Q: What does HSE06 hybrid DFT give for As substituting for Al in Ca4Al6O13 in I-43m (8.33% As)?
A: The lattice parameter along the a axis is 8.752 Å, the average distance from the impurity site to the 4 nearest atoms is 2.035 Å and the change in cell volume per atom is -1.792 %.

Q: What does r2SCAN meta-GGA give for substitutional mercury on the aluminum site (Hg_{Al}) in Ti2AgAl3 in R-3m (site fraction 1/12)?
A: The lattice parameter along the a axis is 5.250 Å, the lattice constant c is 12.44 Å, the average distance from the impurity site to the 6 nearest atoms is 2.661 Å and the change in cell volume per atom is 1.623 %.